Calculated properties

| crystal | method | remark | log10 of the desorption rate constant in s⁻¹ (200 °C) | log10 of the desorption rate constant in s⁻¹ (300 °C) | log10 of the desorption rate constant in s⁻¹ (400 °C) |
|---|---|---|---|---|---|
| RhF$_{5}$ on the mixed aluminum/rhodium-terminated RhAl (110) surface | detailed balance with unit sticking on rev-vdW-DF2 | this method missed its lab check on binding energies | -59.2 | -46.0 | -36.8 |